the reaction Co(tmeda)Cl2* → Co(tmeda)Cl* + Cl* on Co/Si-terminated CoSi(100) precovered with 16.6 Si per nm², 1.56 nm² cell, tmeda: tetramethylethylenediamine / rev-vdW-DF2 (remark: the surface itself rearranges; the layer rearranges into a lower form than its reference) / cobalt-chlorine distance in the activated complex (bond being broken): 2.53 angstrom / imaginary frequency of the transition state (magnitude, rigid slab): 108 cm^-1 / net QTAIM charge on the adsorbate in the transition state: -0.71 e / ΔE<sub>ZPE</sub>‡ for the forward reaction: -0.02 eV